Simulation summary

IrInO$_4$ (001) surface (P2$_1$/c), 7.8 Å film | PBEsol (remark: doubtful: the smearing may have much effect on the result) | electron work function 5.68 eV
HfV$_3$ (Fm-3m) | RPA@PBEsol (remark: doubtful: it includes the strain energy of another functional's geometry) | mixing enthalpy (reference states: V and Hf, both in space group Im-3m) 75.78 meV per atom
CdHfF$_6$ (001) surface (Fm-3m), 4.2 Å film | optPBE-vdW | calculated smallest valence-to-conduction band gap at the same k-point 4.115 eV
Ta$_6$FeAlGa (P-6) | PBEsol (remark: doubtful: the cell and its end members may not have kept one structure) | Ta$_6$FeAl$_2$–Ta$_6$FeGa$_2$ mixing energy (P-62m endmembers as reference) -0.033 meV per atom
RbMgRhCl$_6$ (11-20) surface (P312), 6.2 Å film | HISS (remark: doubtful: it includes the strain energy of another functional's geometry) | surface formation energy 0.32 J/m^2
Ti$_3$Ir$_2$Pd (P4/mmm), neutral antisite palladium on the iridium sublattice, 24-atom cell | SOGGA11 | electronic density of states near the Fermi level (within about 0.4 eV) 1.115 states/eV per atom
TiCr$_3$C$_2$Si$_2$ (P3m1), nitrogen substituting for carbon (next to 3 Cr and 3 Ti), 1 in 8 | PBEsol+DMFT | largest local d moment surviving at long times in the paramagnet 0.574 μB | largest instantaneous d-shell magnetic moment 1.991 μB
RbBS$_2$ (10-10) surface (R-3c), 7.6 Å film | r2SCAN | ionisation energy 4.79 eV
MgTiCuIn, (110) film, about 11 Å thick, with Al for the outermost In | HSE06 (remark: doubtful) | electron work function 3.91 eV
RuO2 (C2/m), Cl substituting for O (site 1 of 3), 1 in 24 | r2SCAN | unit-cell edge length a 14.45 Å | b-axis lattice constant 3.033 Å | unit-cell parameter c 4.657 Å | mean distance between the dopant and its 3 nearest neighbours 2.305 Å | relative change in mean atomic volume 2.149 %
Mg$_2$BiN (11-20) surface (R-3m), 6.6 Å film | PBEsol | surface formation energy 1.22 J/m^2
Pb$_5$TeSe$_4$ (P-1) | HSE06 | V/N 30.4 Å3/atom